{"formula": "WSeTe", "sg": "C2/m", "xc": "rev-vdW-DF2", "remark": "doubtful: it includes the strain energy of another functional's geometry", "enthalpy of formation [eV atom⁻¹]": -0.29}
{"formula": "CsMgTlTe2", "sg": "C2/m", "xc": "GGA-PBEsol", "enthalpy of formation [eV atom⁻¹]": -0.75}